First-principles data

## NbMn4In [F-43m, cubic]
MACE-MPA-0 (machine-learned potential) results
remark: without LO-TO splitting
highest zone-center phonon: 208 cm⁻¹

## BaBiSe3 [C2/m, monoclinic]
GGA-PBEsol results
remark: without LO-TO splitting
highest zone-center phonon: 222 cm⁻¹

## GeTiO4 [Cc, monoclinic], -1% biaxial strain in the (100) plane
HSE06 hybrid DFT results
remark: without LO-TO splitting
highest zone-center phonon: 1044 cm⁻¹

## Al3NPAs [P3m1]
r2SCAN meta-GGA results
remark: without LO-TO splitting
highest zone-center phonon: 714 cm⁻¹

## AgIr7 [P4/mmm]
optPBE-vdW results
remark: without LO-TO splitting
highest zone-center phonon: 193 cm⁻¹

## Y2ZnGa3Al4 [P-4m2, tetragonal]
GGA-PBEsol results
remark: without LO-TO splitting
highest zone-center phonon: 365 cm⁻¹

## SrCa2Ga4 [Immm, orthorhombic]
GGA-PBEsol results
remark: doubtful: the k-mesh, or the interpolation on it, may be too coarse; without LO-TO splitting
highest zone-center phonon: 213 cm⁻¹

## Cu3Mn [R-3m, rhombohedral]
GGA-PBEsol results
remark: not the ground state; without LO-TO splitting
highest zone-center phonon: 277 cm⁻¹